DFT results

Compound & System & Functional & Remark & Stable charge state q for all Fermi levels in the gap of the MoS$_2$ monolayer [e] \\
\hline
H_i near the a-HfO$_2$/1L-MoS$_2$ interface & 5.9 Å inside a-HfO$_2$ from interface 2, coordinated by 1 O (q = +1) or 2 Hf (q = -1) & r²SCAN+rVV10 & one site in one model; shallow levels aren't counted & 1 \\